Computed values

compound; space group; method; magnetic moment per atom [μB per atom]
rhombohedral ErAlO3 (erbium aluminate); R-3c; TASK; 0.60